Simulation summary

DFT-r2SCAN predicts that an O atom (neighbours Ga at 1.97 Å (which has 5 O), Ga at 2.07 Å (4 O), Zn at 2.14 Å (4 O), In at 2.14 Å (4 O); 2.35 Å from the defect) with the most spin in its sphere at an O vacancy (charge +1; the missing O was bonded to 1 In, 1 Ga and 1 Zn; nearest metals Ga at 1.7 Å, Zn at 1.9 Å, In at 2.1 Å, Zn at 3.3 Å and In at 3.4 Å) in a-In–Ga–Zn–O with cation ratio In:Ga:Zn = 2:1:2 (remark: not checked against measurements; a learned potential made the glass; this form is never the stable one in HSE06) has a one-third of the trace of the ¹⁷O hyperfine tensor of -101 MHz, a ¹⁷O hyperfine tensor eigenvalue closest to zero of -85.0 MHz, an oxygen-17 principal hyperfine parameter A of intermediate magnitude of -86.0 MHz and a largest-magnitude principal value of the ¹⁷O hyperfine tensor of -132 MHz.

HSE06+D3(BJ)//r2SCAN+rVV10 predicts that a 2-atom Mo cluster on monolayer MoTe2 (lowest form found, unreacted with the surface) (remark: the same calculation in r2SCAN+rVV10 missed its lab check; an atom lies within the surface; includes the cost of raising sunken adatoms to the surface; rests on an intact structure that is metastable against reacting with the surface) has an Eb/n relative to isolated adatoms (positive = attractive) of -1.67 eV and an energy required to detach a single atom from the cluster onto the bare surface as an isolated adatom of -3.34 eV.

scalar-relativistic MP2 predicts that an isolated pair of neutral Y and Ba atoms (lowest electronic state found, relative to the separate atoms) (remark: not checked against measurements) has an E_int at R = 0.8 Å of 636.1 eV, an E_int at R = 0.9 Å of 411.6 eV, an E_int at R = 1 Å of 277.8 eV, an E_int at R = 1.1 Å of 191.6 eV, an E_int at R = 1.2 Å of 132.9 eV and an E_int at R = 1.3 Å of 93.19 eV.

r2SCAN+rVV10 predicts that the band of the scissor of BH2 bonded to Ge and Si (one mode per cell) at the reacting site after the step B2H6(g) → BH3* + BH3(g) (at the two atoms of one dimer (bare Si and bare Ge)) on (001) face of silicon (2×1 structure, rest of the surface covered with H) (computational cell 2.4 nm² in area) (remark: not checked against measurements; this method's intensities are noisy on Si and Ge, and weak ones by twofold or more; the product may have lower forms) has an infrared band strength per cell for out-of-plane polarisation of 19 km/mol.

r2SCAN+rVV10 gives NO adsorbed on α-quartz SiO2(0001) with 9.7 geminal silanols per nm² (coverage 0.70 per nm², intact) a surface distortion energy of 0.00 eV, an E_def(adsorbate) of 0.00 eV, an interaction energy between the distorted adsorbate and distorted surface of -0.18 eV, a nonlocal vdW term of the adsorption energy of -0.09 eV, a ΔZPVE upon adsorption of 0.02 eV and a maximum adsorbate vibrational wavenumber (harmonic approximation) of 1959 cm⁻¹.

scalar-relativistic ωB97M-V gives the Zn + Zr system (two neutral atoms in free space) (lowest-energy state found, classical scattering from the repulsive branch, as a function of c.m. collision energy) (remark: not checked against measurements) a diffusion cross-section Q⁽¹⁾ at E = 100 eV of 4.10 Å², a diffusion cross-section Q⁽¹⁾ at E = 300 eV of 2.51 Å², a diffusion cross-section Q⁽¹⁾ at E = 1000 eV of 1.40 Å² and a diffusion cross-section Q⁽¹⁾ at E = 3000 eV of 0.747 Å².

r2SCAN+rVV10//rev-vdW-DF2 predicts that the reaction CNH* → NH* + C* on Si-terminated NbSi2(10-12) (remark: not checked against measurements; the surface itself rearranges) has a surface reaction energy ΔE, each adsorbate in its own cell of -0.41 eV.

RPBE//rev-vdW-DF2 predicts that the reaction Hf(NH2)Br* → Hf(HBr)(NH)* on Hf/N-terminated HfN(100) (remark: the program warned about an electronic state; probably too high; only an estimate, as no saddle converged) has an intrinsic activation energy of the surface step, from the adsorbed reactant of 2.76 eV.

r2SCAN + SOC predicts that ScCu4Sn (F-43m, #216) (r2SCAN-relaxed structure) (remark: the lattice has imaginary phonons at 295 K in one or more functionals) has a specific Sharvin conductance, (001) plane of 0.584 ×10¹⁵ S/m², a specific Sharvin conductance, (110) plane of 0.602 ×10¹⁵ S/m² and a specific Sharvin conductance, (111) plane of 0.612 ×10¹⁵ S/m².

r2SCAN + T-matrix and Boltzmann transport gives a Ni_{Al} center in alpha-aluminum oxide (R-3c, #167) (+1 charge state, 1 × 10²⁰ defects per cm³, excluding scattering by free carriers, isotropic average) (remark: this method missed its lab check on dopants that give free carriers; the defect's scattering is probably a little low) a phonon heat conductivity at a temperature of 200 K of 65.6 W m⁻¹ K⁻¹, a phonon heat conductivity at a temperature of 400 K of 25.3 W m⁻¹ K⁻¹ and a phonon heat conductivity at a temperature of 600 K of 16.4 W m⁻¹ K⁻¹.

r2SCAN+rVV10 + SOC gives substitutional Mg on the Sn site in freestanding 1T-SnS2 monolayer (remark: the same atoms are lower as another defect; such values missed their lab check) a trap level Et − Ev (2+/1+) of -0.37 eV, a trap depth Ec − Et (2+/1+) of 2.33 eV, a (+2/+1) transition level referenced to vacuum of -7.48 eV, a trap level Et − Ev (1+/0) of 0.17 eV, a donor ionization energy (1+/0) of 1.78 eV and a (+1/0) transition level referenced to vacuum of -6.94 eV.

DFT-r2SCAN predicts that a Zn atom (bonded to 4 O; 3.39 Å from the defect) at interstitial H (charge -1; as H on metal; nearest metals In at 1.8 Å, In at 2.1 Å, In at 2.7 Å, Zn at 3.1 Å and Zn at 3.4 Å) in In-Zn-O in the amorphous phase (In:Zn at. ratio 2:1) (remark: such values missed their lab check; a learned potential made the glass; usually not the lowest form at this charge) has a ⁶⁷Zn quadrupole coupling constant (C_Q) of 21.6 MHz and a η (EFG) of 0.68.